Computed values

r2SCAN+rVV10 predicts that monoclinic RbPdTe (space group #12) has an average net Bader charge per Rb atom of 0.78 e, an average net Bader charge per Pd atom of -0.29 e and an average net Bader charge per Te atom of -0.48 e.